crystal & space group & system & functional & result \\
\hline
TiMoN2 & P-6 & - & PET-OMat-S (machine-learned potential) & lowest ω_opt(Γ) (< 0 if imaginary) 203.8 cm-1 \\
barium orthoplumbate & Pbam & on the lattice of Sr2PbO4 & DFT-PBEsol & lowest ω_opt(Γ) (< 0 if imaginary) 57.12 cm-1; one-third of the trace of the high-frequency dielectric tensor 5.045; long-wavelength index of refraction (isotropic average) 2.246 \\